DFT results

* Rh<sub>2</sub>NiTe<sub>2</sub> in Ibam: r2SCAN meta-GGA formation energy -0.28 eV per atom
* knebelite (FeMnSiO<sub>4</sub>): r2SCAN+U formation energy -2.37 eV per atom